DFT results

m-HfO2(001) on a-SiO2, O atom (bonded to 3 Si at 1.73 to 1.89 Å; 5.3 Å from the defect's centre; 2.9 Å into the amorphous SiO2 from the interface) at an O vacancy (charge +2; 3.4 Å into the amorphous SiO2 from the interface) in a stack by PBEsol ΔSCF on HSE06 geometries (remark: atoms' shifts narrowly missed their lab check; one small model of the interface; atoms move off their sites; includes this model's interface dipole) -> O 1s binding energy shift with respect to the average peak position within the monoclinic HfO2 without the defect 4.13 eV, O 1s initial-state BE shift relative to the average for atoms inside pristine monoclinic HfO2 3.04 eV, total minus initial-state O 1s binding-energy shift, both referenced to the average inside monoclinic HfO2 without the defect 1.09 eV
SiO2/Si(110) stack, added O atom (bonded to 2 Si at 1.60 to 1.61 Å with an angle of 160°; 2.2 Å into the amorphous SiO2 from the interface) at a Si dangling bond (backed by two O and one Si) with added O (charge -1; 1.8 Å into the amorphous SiO2 from the interface) in a stack by HSE06 ΔSCF (remark: atoms' shifts narrowly missed their lab check; one small model of the interface) -> core-level shift (CLS) of O 1s from its mean binding energy inside the pristine (defect-free) amorphous SiO2 -1.02 eV